ScAgW2O8 (I-4m2), 7.5 GPa
functional: DD-r²SCANH
theoretical band gap: 3.43 eV

AgCdVSO3 (P1), on the lattice of AgZnVSO3
functional: PBEsol
remark: doubtful
theoretical band gap: 1.32 eV

CsCl-type VRu, +3% biaxial strain parallel to (110)
functional: HSE06
theoretical band gap: 0.00 eV
lab value: unstrained VRu (CsCl type, Pm-3m): band gap = 0 eV (a metal, no gap)

TaVIr10 (C2/m)
functional: mBEEF
theoretical band gap: 0.00 eV

KLi2PS4 (I-42m), constrained to the KLi2AsS4 lattice
functional: HSE06
theoretical band gap: 3.66 eV

Ti2MoS5Se (Cm)
functional: HSE06+D3(BJ)
theoretical band gap: 0.00 eV

stannite Ag2CdSnSe4, (110) biaxial strain, ε∥ = +4.5%, ε⊥ = 0
functional: PBEsol+D3(BJ)
theoretical band gap: 0.00 eV

chalcopyrite AgGaTe2, +1.2% shear deformation between [100] and [001]
functional: WC
theoretical band gap: 0.23 eV
lab value: unstrained AgGaTe2 (chalcopyrite, I-42d): band gap = 1.35 eV